Simulation summary

| compound | method | remark | shortest bond from adsorbate Al to surface Ir [Å] | shortest bond from adsorbate Al to surface Al [Å] | shortest bond from adsorbate I to surface Ir [Å] | Al-Cl bond length within the adsorbate [Å] | Al-I bond length within the adsorbate [Å] |
|---|---|---|---|---|---|---|---|
| AlClI adsorbed on Al/Ir-terminated IrAl(110) | rev-vdW-DF2 | some starts fell apart, so it may be short-lived | 2.35 | 3.07 | 2.77 | 2.10 | 2.80 |